Relaxed structures from a DFT study of IrF6 adsorbed on Ir(211) precovered with 6.4 CH3 per nm²

They can include metastable forms and reference structures, such as a clean host or a free molecule. Learned potentials proposed many of the starting structures, and made any amorphous part.

A slab (C7F6H21Ir73, net moment 1 μB), relaxed in rev-vdW-DF2 with the first 36 atoms held:
107
Lattice="10.5678 0 0 -2.1136 10.3543 0 0 0 27.5" pbc="T T F"
Ir 9.511 0.863 6
Ir 7.397 2.589 6
Ir 5.284 4.314 6
Ir 3.17 6.04 6
Ir 1.057 7.766 6
Ir -1.057 9.492 6
Ir 3.523 0 6.788
Ir 1.409 1.726 6.788
Ir -0.705 3.451 6.788
Ir 7.75 5.177 6.788
Ir 5.636 6.903 6.788
Ir 3.523 8.629 6.788
Ir 5.988 0.863 7.575
Ir 3.875 2.589 7.575
Ir 1.761 4.314 7.575
Ir -0.352 6.04 7.575
Ir 8.102 7.766 7.575
Ir 5.988 9.492 7.575
Ir 0 0 8.363
Ir 8.454 1.726 8.363
Ir 6.341 3.451 8.363
Ir 4.227 5.177 8.363
Ir 2.114 6.903 8.363
Ir 0 8.629 8.363
Ir 2.466 0.863 9.151
Ir 0.352 2.589 9.151
Ir 8.806 4.314 9.151
Ir 6.693 6.04 9.151
Ir 4.579 7.766 9.151
Ir 2.466 9.492 9.151
Ir 7.045 0 9.938
Ir 4.932 1.726 9.938
Ir 2.818 3.451 9.938
Ir 0.705 5.177 9.938
Ir -1.409 6.903 9.938
Ir 7.045 8.629 9.938
Ir 9.508 0.854 10.714
Ir 7.394 2.578 10.712
Ir 5.28 4.308 10.705
Ir 3.167 6.032 10.706
Ir 1.051 7.754 10.705
Ir -1.073 9.479 10.708
Ir 1.388 1.707 11.509
Ir 9.852 3.419 11.507
Ir 7.735 5.164 11.515
Ir 5.624 6.877 11.51
Ir 3.515 8.605 11.468
Ir 1.384 10.34 11.473
Ir 5.991 0.888 12.275
Ir 3.856 2.585 12.257
Ir 1.766 4.329 12.261
Ir -0.351 6.03 12.278
Ir 8.098 7.766 12.3
Ir 5.991 9.49 12.29
Ir 8.457 1.7 13.093
Ir 6.338 3.466 13.066
Ir 4.217 5.176 13.088
Ir 2.101 6.894 13.106
Ir 0.008 8.61 13.077
Ir -2.11 10.35 13.09
Ir 2.474 9.485 13.744
Ir 6.686 6.047 13.827
Ir 2.464 0.771 13.877
Ir 0.388 2.578 13.902
Ir 8.804 4.284 13.86
Ir 4.536 7.778 13.861
Ir 4.927 1.711 14.511
Ir 2.846 3.394 14.54
Ir -1.389 6.893 14.521
Ir 7.044 8.664 14.529
Ir 0.711 5.132 14.564
Ir 4.856 10.338 14.57
C 8.142 3.674 15.771
C 0.263 10.275 15.834
H 8.366 2.615 15.903
H 7.064 3.828 15.872
C 3.95 7.4 15.86
H 0.901 9.381 15.934
C 0.224 2.148 15.979
F 6.364 5.858 16.013
H 3.908 6.313 15.992
H -0.775 9.974 16.034
H 10.201 1.225 16.072
H 2.962 7.832 16.07
C 4.048 3.094 16.229
H 4.832 2.228 16.349
H 1.202 1.992 16.44
H -0.272 2.973 16.492
H 4.62 3.995 16.497
H 8.66 4.279 16.524
C 1.113 5.612 16.541
H 4.688 7.824 16.545
C 7.199 0.39 16.599
H 2.711 0.659 16.575
F 9.032 6.743 16.601
F 7.01 8.549 16.618
H 1.017 6.696 16.7
H 8.263 0.329 16.868
H 6.808 1.37 16.899
H 2.111 5.284 16.858
H 3.338 2.804 17.024
H 0.337 5.096 17.131
H 4.535 9.948 17.127
Ir 7.268 6.792 17.573
F 7.574 5.119 18.421
F 5.588 6.899 18.455
F 8.134 7.724 18.974

A slab (C7F6H21Ir73), relaxed in rev-vdW-DF2 with the first 36 atoms held:
107
Lattice="10.5678 0 0 -2.1136 10.3543 0 0 0 27.5" pbc="T T F"
Ir 9.511 0.863 6
Ir 7.397 2.589 6
Ir 5.284 4.314 6
Ir 3.17 6.04 6
Ir 1.057 7.766 6
Ir -1.057 9.492 6
Ir 3.523 0 6.788
Ir 1.409 1.726 6.788
Ir -0.705 3.451 6.788
Ir 7.75 5.177 6.788
Ir 5.636 6.903 6.788
Ir 3.523 8.629 6.788
Ir 5.988 0.863 7.575
Ir 3.875 2.589 7.575
Ir 1.761 4.314 7.575
Ir -0.352 6.04 7.575
Ir 8.102 7.766 7.575
Ir 5.988 9.492 7.575
Ir 0 0 8.363
Ir 8.454 1.726 8.363
Ir 6.341 3.451 8.363
Ir 4.227 5.177 8.363
Ir 2.114 6.903 8.363
Ir 0 8.629 8.363
Ir 2.466 0.863 9.151
Ir 0.352 2.589 9.151
Ir 8.806 4.314 9.151
Ir 6.693 6.04 9.151
Ir 4.579 7.766 9.151
Ir 2.466 9.492 9.151
Ir 7.045 0 9.938
Ir 4.932 1.726 9.938
Ir 2.818 3.451 9.938
Ir 0.705 5.177 9.938
Ir -1.409 6.903 9.938
Ir 7.045 8.629 9.938
Ir 9.506 0.846 10.706
Ir 7.377 2.571 10.714
Ir 5.276 4.311 10.704
Ir 3.158 6.031 10.719
Ir 1.046 7.748 10.72
Ir -1.064 9.489 10.701
Ir 1.392 1.711 11.512
Ir 9.854 3.421 11.477
Ir 7.729 5.168 11.467
Ir 5.611 6.877 11.508
Ir 3.502 8.585 11.494
Ir 1.378 10.343 11.477
Ir 6 0.873 12.285
Ir 3.882 2.599 12.264
Ir 1.764 4.305 12.264
Ir -0.355 6.062 12.252
Ir 8.091 7.776 12.287
Ir 6.003 9.495 12.28
Ir 8.455 1.737 13.064
Ir 6.325 3.46 13.105
Ir 4.214 5.151 13.097
Ir -0.007 8.628 13.091
Ir -2.106 10.345 13.075
Ir 2.141 6.929 13.278
Ir 8.799 4.311 13.753
Ir 4.612 7.791 13.783
Ir 2.472 9.549 13.767
Ir 2.465 0.848 13.906
Ir 0.307 2.578 13.896
Ir 6.705 6.006 13.871
Ir 0.615 5.11 14.499
Ir 7.104 8.642 14.531
Ir 4.9 1.716 14.555
Ir 2.751 3.41 14.578
Ir 9.113 6.825 14.567
Ir 4.906 10.327 14.562
C 1.919 6.732 15.381
H 2.852 6.418 15.848
H 1.567 7.688 15.797
C 2.221 0.177 15.913
C -0.305 2.146 15.884
C 6.359 5.55 15.91
F 4.404 7.701 15.86
H 10.123 1.063 15.98
H 5.315 5.232 15.998
H 1.124 6.031 15.962
H -0.782 9.89 15.953
H 9.314 2.649 16.113
H 7.027 4.737 16.224
F 7.755 0.682 16.309
H 0.994 9.976 16.254
C 5.524 2.352 16.419
H 6.614 2.461 16.447
H 6.523 6.434 16.533
H 2.08 1.046 16.564
H 0.464 2.489 16.583
C 2.713 3.802 16.627
C -1.179 7.06 16.619
F 6.906 8.74 16.638
H 5.056 3.29 16.714
H -0.298 7.686 16.825
H 3.437 4.592 16.884
H 1.719 4.113 16.98
H 5.216 1.519 17.078
H 2.995 2.874 17.145
H -1.042 6.065 17.071
H 8.507 7.54 17.06
Ir 4.973 9.244 17.124
F 3.111 9.697 17.444
F 4.658 7.738 18.223
F 5.498 10.268 18.62

A slab (C7F6H21Ir73, net moment 1 μB), relaxed in rev-vdW-DF2 with the first 36 atoms held:
107
Lattice="10.5678 0 0 -2.1136 10.3543 0 0 0 27.5" pbc="T T F"
Ir 9.511 0.863 6
Ir 7.397 2.589 6
Ir 5.284 4.314 6
Ir 3.17 6.04 6
Ir 1.057 7.766 6
Ir -1.057 9.492 6
Ir 3.523 0 6.788
Ir 1.409 1.726 6.788
Ir -0.705 3.451 6.788
Ir 7.75 5.177 6.788
Ir 5.636 6.903 6.788
Ir 3.523 8.629 6.788
Ir 5.988 0.863 7.575
Ir 3.875 2.589 7.575
Ir 1.761 4.314 7.575
Ir -0.352 6.04 7.575
Ir 8.102 7.766 7.575
Ir 5.988 9.492 7.575
Ir 0 0 8.363
Ir 8.454 1.726 8.363
Ir 6.341 3.451 8.363
Ir 4.227 5.177 8.363
Ir 2.114 6.903 8.363
Ir 0 8.629 8.363
Ir 2.466 0.863 9.151
Ir 0.352 2.589 9.151
Ir 8.806 4.314 9.151
Ir 6.693 6.04 9.151
Ir 4.579 7.766 9.151
Ir 2.466 9.492 9.151
Ir 7.045 0 9.938
Ir 4.932 1.726 9.938
Ir 2.818 3.451 9.938
Ir 0.705 5.177 9.938
Ir -1.409 6.903 9.938
Ir 7.045 8.629 9.938
Ir 9.508 0.852 10.712
Ir 7.388 2.583 10.696
Ir 5.277 4.304 10.713
Ir 3.16 6.022 10.712
Ir 1.044 7.753 10.706
Ir -1.074 9.475 10.711
Ir 1.402 1.706 11.473
Ir 9.847 3.437 11.472
Ir 7.73 5.169 11.507
Ir 5.621 6.873 11.515
Ir 3.516 8.602 11.466
Ir 1.383 10.338 11.475
Ir 5.994 0.872 12.251
Ir 3.873 2.58 12.293
Ir 1.782 4.331 12.267
Ir -0.366 6.043 12.292
Ir 8.081 7.771 12.321
Ir 6.011 9.487 12.29
Ir 8.469 1.72 13.076
Ir 6.349 3.454 13.065
Ir 4.214 5.165 13.107
Ir 2.093 6.895 13.09
Ir -0.001 8.618 13.105
Ir -2.105 10.348 13.082
Ir 2.435 9.463 13.734
Ir 0.394 2.602 13.768
Ir 6.672 6.026 13.824
Ir 2.455 0.826 13.889
Ir 8.829 4.259 13.854
Ir 4.528 7.787 13.851
Ir 6.944 0.011 14.531
Ir 4.934 1.709 14.499
Ir 9.143 6.876 14.544
Ir 2.788 3.381 14.594
Ir 0.684 5.147 14.557
Ir 7.011 8.732 14.621
H 10.198 0.672 15.741
C 8.587 3.56 15.84
C 3.803 7.519 15.827
C 2.346 0.224 15.922
F 6.281 5.417 15.881
H 2.725 7.721 15.89
H 9.084 2.593 15.992
H 7.511 3.461 16.018
H -0.206 9.574 15.966
H 4 6.471 16.088
C 7.653 10.095 16.115
C 6.238 0.874 16.308
H 3.345 0.19 16.381
H 5.386 1.671 16.366
H 1.725 0.94 16.476
H 9.004 4.293 16.537
C 0.973 5.853 16.49
H 4.341 8.171 16.519
C 3.179 3.505 16.637
F 8.786 6.672 16.615
H 0.622 6.886 16.619
F 6.437 7.991 16.609
H 8.386 9.518 16.693
H 6.781 10.301 16.749
H 7.059 1.428 16.786
H 3.866 4.343 16.836
H 2.027 5.788 16.771
H 5.853 0.066 16.949
H 3.617 2.581 17.037
H 2.219 3.674 17.143
H 0.363 5.19 17.129
Ir 6.997 6.336 17.519
F 7.527 4.708 18.346
F 5.272 6.102 18.3
F 7.639 7.321 19.002

A slab (C7F6H21Ir73, net moment 1.3 μB), relaxed in rev-vdW-DF2 with the first 36 atoms held:
107
Lattice="10.5678 0 0 -2.1136 10.3543 0 0 0 27.5" pbc="T T F"
Ir 9.511 0.863 6
Ir 7.397 2.589 6
Ir 5.284 4.314 6
Ir 3.17 6.04 6
Ir 1.057 7.766 6
Ir -1.057 9.492 6
Ir 3.523 0 6.788
Ir 1.409 1.726 6.788
Ir -0.705 3.451 6.788
Ir 7.75 5.177 6.788
Ir 5.636 6.903 6.788
Ir 3.523 8.629 6.788
Ir 5.988 0.863 7.575
Ir 3.875 2.589 7.575
Ir 1.761 4.314 7.575
Ir -0.352 6.04 7.575
Ir 8.102 7.766 7.575
Ir 5.988 9.492 7.575
Ir 0 0 8.363
Ir 8.454 1.726 8.363
Ir 6.341 3.451 8.363
Ir 4.227 5.177 8.363
Ir 2.114 6.903 8.363
Ir 0 8.629 8.363
Ir 2.466 0.863 9.151
Ir 0.352 2.589 9.151
Ir 8.806 4.314 9.151
Ir 6.693 6.04 9.151
Ir 4.579 7.766 9.151
Ir 2.466 9.492 9.151
Ir 7.045 0 9.938
Ir 4.932 1.726 9.938
Ir 2.818 3.451 9.938
Ir 0.705 5.177 9.938
Ir -1.409 6.903 9.938
Ir 7.045 8.629 9.938
Ir 9.499 0.858 10.711
Ir 7.399 2.583 10.711
Ir 5.272 4.304 10.708
Ir 3.16 6.036 10.713
Ir 1.053 7.752 10.715
Ir -1.071 9.473 10.71
Ir 1.381 1.716 11.48
Ir 9.844 3.427 11.506
Ir 7.746 5.151 11.481
Ir 5.614 6.901 11.478
Ir 3.498 8.604 11.51
Ir 1.402 10.326 11.479
Ir 6.009 0.868 12.258
Ir 3.884 2.59 12.256
Ir 1.762 4.311 12.288
Ir -0.35 6.037 12.294
Ir 8.103 7.769 12.29
Ir 5.98 9.494 12.286
Ir -0.002 0.006 13.092
Ir 8.438 1.709 13.109
Ir 6.346 3.456 13.094
Ir 4.241 5.196 13.09
Ir 2.097 6.883 13.107
Ir 0.005 8.629 13.094
Ir 2.436 0.833 13.749
Ir 6.684 6.039 13.747
Ir 0.344 2.561 13.886
Ir 8.787 4.319 13.887
Ir 4.579 7.752 13.89
Ir 2.444 9.506 13.887
Ir 4.844 1.712 14.529
Ir 2.817 3.42 14.508
Ir 9.146 6.905 14.53
Ir 7.039 8.625 14.527
Ir 6.986 0.001 14.571
Ir 0.704 5.123 14.582
H 10.111 1.063 15.944
C 0.138 1.98 15.916
C 8.129 4.054 15.892
C 4.406 7.075 15.897
C 1.941 9.157 15.923
H 4.967 6.141 16.047
H 1.484 8.163 15.98
H 7.979 2.981 16.05
H 7.181 4.585 16.074
H 3.344 6.896 16.089
C 4.181 2.674 16.277
F -1.04 9.488 16.26
H 1.204 9.89 16.27
H 1.116 1.759 16.366
H 3.196 3.299 16.384
H -0.355 2.776 16.481
H 2.838 9.2 16.549
C 7.244 0.509 16.568
H 8.879 4.454 16.585
C 1.118 5.43 16.595
F 9.109 6.868 16.632
H 4.799 7.833 16.584
F 7.009 8.662 16.632
H 4.957 3.348 16.671
H 8.301 0.717 16.783
H 2.187 5.336 16.83
H 6.632 1.366 16.88
H 0.765 6.419 16.916
H 3.952 1.849 16.973
H 0.56 4.653 17.145
H 4.824 9.972 17.14
Ir 8.704 8.522 17.708
F -0.209 8.382 18.628
F 8.305 10.133 18.63
F 7.802 7.465 18.992

A slab (C7F6H21Ir73), relaxed in rev-vdW-DF2 with the first 36 atoms held:
107
Lattice="10.5678 0 0 -2.1136 10.3543 0 0 0 27.5" pbc="T T F"
Ir 9.511 0.863 6
Ir 7.397 2.589 6
Ir 5.284 4.314 6
Ir 3.17 6.04 6
Ir 1.057 7.766 6
Ir -1.057 9.492 6
Ir 3.523 0 6.788
Ir 1.409 1.726 6.788
Ir -0.705 3.451 6.788
Ir 7.75 5.177 6.788
Ir 5.636 6.903 6.788
Ir 3.523 8.629 6.788
Ir 5.988 0.863 7.575
Ir 3.875 2.589 7.575
Ir 1.761 4.314 7.575
Ir -0.352 6.04 7.575
Ir 8.102 7.766 7.575
Ir 5.988 9.492 7.575
Ir 0 0 8.363
Ir 8.454 1.726 8.363
Ir 6.341 3.451 8.363
Ir 4.227 5.177 8.363
Ir 2.114 6.903 8.363
Ir 0 8.629 8.363
Ir 2.466 0.863 9.151
Ir 0.352 2.589 9.151
Ir 8.806 4.314 9.151
Ir 6.693 6.04 9.151
Ir 4.579 7.766 9.151
Ir 2.466 9.492 9.151
Ir 7.045 0 9.938
Ir 4.932 1.726 9.938
Ir 2.818 3.451 9.938
Ir 0.705 5.177 9.938
Ir -1.409 6.903 9.938
Ir 7.045 8.629 9.938
Ir 9.501 0.846 10.706
Ir 7.374 2.575 10.713
Ir 5.282 4.313 10.706
Ir 3.151 6.024 10.724
Ir 1.052 7.756 10.717
Ir -1.062 9.484 10.7
Ir 1.404 1.706 11.477
Ir 9.833 3.439 11.474
Ir 7.733 5.158 11.501
Ir 5.615 6.874 11.516
Ir 3.501 8.587 11.495
Ir 1.385 10.342 11.476
Ir 6 0.875 12.291
Ir 3.889 2.596 12.268
Ir 1.774 4.314 12.253
Ir -0.365 6.054 12.26
Ir 8.094 7.768 12.287
Ir 6.002 9.496 12.277
Ir 8.467 1.728 13.061
Ir 6.319 3.446 13.099
Ir 4.22 5.153 13.089
Ir -0.008 8.621 13.096
Ir -2.101 10.352 13.085
Ir 2.14 6.941 13.284
Ir 0.348 2.586 13.751
Ir 4.613 7.805 13.784
Ir 2.465 9.556 13.774
Ir 2.44 0.848 13.905
Ir 8.814 4.27 13.883
Ir 6.695 6.011 13.883
Ir 0.648 5.108 14.492
Ir 7.103 8.645 14.529
Ir 4.879 1.703 14.572
Ir 2.719 3.391 14.575
Ir 9.119 6.84 14.569
Ir 4.911 10.342 14.564
C 1.94 6.721 15.394
H 2.874 6.388 15.845
H 1.613 7.681 15.82
C 1.968 0.295 15.905
C 8.74 3.546 15.883
C 6.176 5.604 15.897
F 4.368 7.765 15.862
H -0.857 9.818 15.88
H 7.777 3.043 16
H 5.092 5.459 15.957
H 1.138 6.036 15.972
H 9.533 2.813 16.104
H 6.689 4.698 16.22
F 7.814 0.71 16.291
H 1.502 1.146 16.416
H 0.775 10.35 16.429
C 5.277 2.249 16.525
H 6.459 6.447 16.537
C 2.506 3.674 16.636
H 8.823 4.39 16.578
C -1.127 7.146 16.603
F 6.913 8.75 16.63
H 5.046 3.301 16.709
H 6.316 2.037 16.796
H -0.344 7.902 16.768
H 1.468 3.879 16.942
H 3.149 4.506 16.968
H 4.63 1.584 17.121
H 2.834 2.748 17.126
H -0.819 6.197 17.07
H 8.512 7.492 17.073
Ir 4.991 9.285 17.123
F 3.134 9.736 17.46
F 4.665 7.784 18.224
F 5.545 10.305 18.612

A slab (C7F6H21Ir73, net moment 1.9 μB), relaxed in rev-vdW-DF2 with the first 36 atoms held:
107
Lattice="10.5678 0 0 -2.1136 10.3543 0 0 0 27.5" pbc="T T F"
Ir 9.511 0.863 6
Ir 7.397 2.589 6
Ir 5.284 4.314 6
Ir 3.17 6.04 6
Ir 1.057 7.766 6
Ir -1.057 9.492 6
Ir 3.523 0 6.788
Ir 1.409 1.726 6.788
Ir -0.705 3.451 6.788
Ir 7.75 5.177 6.788
Ir 5.636 6.903 6.788
Ir 3.523 8.629 6.788
Ir 5.988 0.863 7.575
Ir 3.875 2.589 7.575
Ir 1.761 4.314 7.575
Ir -0.352 6.04 7.575
Ir 8.102 7.766 7.575
Ir 5.988 9.492 7.575
Ir 0 0 8.363
Ir 8.454 1.726 8.363
Ir 6.341 3.451 8.363
Ir 4.227 5.177 8.363
Ir 2.114 6.903 8.363
Ir 0 8.629 8.363
Ir 2.466 0.863 9.151
Ir 0.352 2.589 9.151
Ir 8.806 4.314 9.151
Ir 6.693 6.04 9.151
Ir 4.579 7.766 9.151
Ir 2.466 9.492 9.151
Ir 7.045 0 9.938
Ir 4.932 1.726 9.938
Ir 2.818 3.451 9.938
Ir 0.705 5.177 9.938
Ir -1.409 6.903 9.938
Ir 7.045 8.629 9.938
Ir 9.502 0.857 10.715
Ir 7.383 2.575 10.708
Ir 5.274 4.303 10.715
Ir 3.16 6.027 10.711
Ir 1.047 7.76 10.707
Ir -1.07 9.478 10.71
Ir 1.392 1.7 11.477
Ir 9.841 3.436 11.48
Ir 7.737 5.16 11.479
Ir 5.609 6.887 11.477
Ir 3.501 8.607 11.5
Ir 1.392 10.338 11.497
Ir 5.992 0.859 12.271
Ir 3.874 2.586 12.295
Ir 1.788 4.33 12.259
Ir -0.352 6.027 12.262
Ir 8.117 7.772 12.282
Ir 6.008 9.497 12.261
Ir 10.548 0 13.108
Ir 8.46 1.726 13.101
Ir 6.335 3.467 13.088
Ir 4.226 5.167 13.112
Ir 2.108 6.898 13.093
Ir 0.002 8.635 13.089
Ir 0.353 2.622 13.774
Ir 6.692 6.052 13.767
Ir 2.426 9.459 13.81
Ir 2.421 0.866 13.869
Ir 8.748 4.278 13.89
Ir 4.587 7.755 13.881
Ir 4.915 1.692 14.53
Ir 0.633 5.15 14.539
Ir 9.14 6.897 14.525
Ir 4.851 10.335 14.535
Ir 2.753 3.418 14.569
Ir 7.006 8.586 14.566
C 1.83 0.481 15.862
C 8.251 3.891 15.912
C 4.329 7.102 15.882
H 7.204 3.573 15.963
H 3.312 6.707 15.973
H -0.422 9.754 15.963
H 0.893 1.003 16.103
H 5.058 6.316 16.128
C 6.281 0.972 16.24
C 0.024 6.212 16.218
H 8.911 3.101 16.299
H -0.911 6.941 16.328
F 2.003 8.909 16.287
H 5.21 1.435 16.409
H 2.627 0.81 16.536
H 8.364 4.798 16.519
H 0.839 6.872 16.533
C 7.3 9.178 16.538
H 6.996 1.712 16.619
C 3.167 3.883 16.553
H 4.453 7.95 16.563
H 7.19 10.268 16.641
H 4.246 4.06 16.679
H 6.162 0.12 16.936
H 2.618 4.765 16.907
H 8.293 8.885 16.905
H -0.229 5.462 16.985
H 2.865 2.994 17.135
H 6.517 8.669 17.126
F 0.042 8.729 18.138
F 3.896 0.487 18.224
F 2.138 7.037 18.251
Ir 1.936 8.935 18.265
F 3.843 9.126 18.337
F 1.842 8.935 20.141
